First-principles data

When ZnSiN2 [P-6m2] is calculated with PBE+D3(BJ) (remark: doubtful: the cell is unstable against strain in DFT), the C11 is 303.5 GPa, the C12 is 365.4 GPa, the C13 is -0.60 GPa, the C33 is 142.9 GPa and the C44 is 7.43 GPa.